DFT results

At the DFT (PBEsol) level, a 2D sheet of cadmium diiodide shows an ionization energy of 6.3 eV.
According to WC, the (010) surface of Ba2Si [Pnma] (5.3 Å film) has an ionization energy of 0.2 eV.
At the SOGGA level, the (010) surface of UCdO4 [Cmmm] (3.5 Å film) shows an ionization energy of 6.6 eV.
At the r2SCAN meta-GGA level, the Cu₂HfSSe₂(001) surface [C2/m] (19.9 Å film) shows an ionization energy of 4.6 eV.
At the HSE06 hybrid DFT level, a (100)-oriented film of MgO₄Zn₃ (about 11 Å thick, with Sn for the outermost Zn) shows an ionization energy of 5.1 eV.
According to HSE06+D3, a 2D sheet of Cl₂Se₂Zr [C2/m] (2 layers) has an ionization energy of 6.4 eV.
According to DFT (PBEsol), the (001) surface of Ca2NbN3 [C2/c] (10.5 Å film) has an ionization energy of 3.6 eV.
At the r2SCAN meta-GGA level, the BeHg₅Te₆(010) surface [Cm] (13.5 Å film) shows an ionization energy of 5.1 eV.
At the vdW-DF2 level, the dibarium trisilicate(100) surface [P2₁/c] (12.4 Å film) shows an ionization energy of 5.8 eV.
At the DFT (PBEsol) level, the (010) surface of LuYO4 [Cm] (9.1 Å film) shows an ionization energy of 4.1 eV.
At the r2SCAN+D3(BJ) level, a sheet of W2S3Te [C2/m] (3 layers) (remark: doubtful) shows an ionization energy of 5.4 eV.
According to HSE06 hybrid DFT, a 2D sheet of Se₆Ti₂Zr has an ionization energy of 5.7 eV.
According to HSE06+D3, a 2D sheet of Hf₂Se₆Sn [P3̄1m] (1 layer) has an ionization energy of 6.4 eV.
According to DFT (PBEsol), the Pb₂SeTe(110) surface [P2/m] (11.5 Å film) has an ionization energy of 4.7 eV.
According to HISS+SOC, the HfIn₂O₅(001) surface [Cmcm] (5.4 Å film) has an ionization energy of 6.8 eV.
According to HISS+SOC, the CrLa₂O₆(001) surface [C2/c] (12.0 Å film) has an ionization energy of 6.4 eV.